First-principles data

the reaction Ru(EtCp)(dmpd)(g) + 15 O2(g) → Ru(s) + 14 CO2(g) + 8 H2(g) + 2 H2O(g) (dmpd: 2,4-dimethylpentadienyl) was studied in ωB97M(2) with measured sublimation enthalpies (remark: the same calculation in ωB97M-V missed its lab check), where its reaction enthalpy ΔH at T = 298 K equals -61.86 eV.
Within ωB97M(2) with measured sublimation enthalpies, the reaction Ir(EtCp)(chd)(g) + 4.633 N2H4(g) → Ir(s) + 139/15 HCN(g) + 17/3 H2(g) + 56/15 CH4(g) (chd: 1,3-cyclohexadiene) (remark: the same calculation in ωB97M-V missed its lab check) is found to have a reaction enthalpy ΔH at T = 298 K of 4.17 eV.
the reaction 7 AlH3(N(CH3)3)(g) + 3 [CuCl]3(g) → Cu9Al4(s) + 3 AlCl3(g) + 7 N(CH3)3(g) + 21/2 H2(g) was studied in CCSD(T) with measured sublimation enthalpies and rev-vdW-DF2's formation energy of the solid, where its reaction enthalpy ΔH at T = 298 K equals -10.44 eV.
Within CCSD(T) with measured sublimation enthalpies, the reaction Rh(acac)(CO)2(g) + 2 O3(g) → Rh(s) + 3 CO2(g) + 4 CO(g) + 7/2 H2(g) (acac: acetylacetonate) is found to have a reaction enthalpy ΔH at T = 298 K of -13.24 eV.
Within ωB97M(2) with measured sublimation enthalpies and rev-vdW-DF2's formation energy of the solid, the reaction 5 Ti(N(CH3)2)4(g) + 3/2 Si3H8(g) → Ti5Si3(s) + 20 CH3NCH2(g) + 13 H2(g) + 3/2 SiH4(g) (remark: the same calculation in ωB97M-V missed its lab check) is found to have a reaction enthalpy ΔH at T = 298 K of 21.63 eV.
Within ωB97M(2) with measured sublimation enthalpies and rev-vdW-DF2's formation energy of the solid, the reaction Co(iPr-dad)2(g) + 8 SiH2Cl2(g) → CoSi2(s) + 6 SiCl2(g) + 6 C2H2(g) + 4 HCN(g) + 14 H2(g) + 4 HCl(g) (iPr-dad: 1,4-diisopropyl-1,4-diazabutadiene) (remark: the same calculation in ωB97M-V missed its lab check) is found to have a reaction enthalpy ΔH at T = 298 K of 31.05 eV.
the reaction Ni(CH2CHCH2)2(g) + H2(g) → Ni(s) + 2 CH3CHCH2(g) was studied in CCSD(T) with measured sublimation enthalpies, where its reaction enthalpy ΔH at T = 298 K equals -1.40 eV.
the reaction WH2Cp2(g) + 10 O2(g) → W(s) + 10 CO2(g) + 6 H2(g) was studied in CCSD(T) with measured sublimation enthalpies, where its reaction enthalpy ΔH at T = 298 K equals -43.25 eV.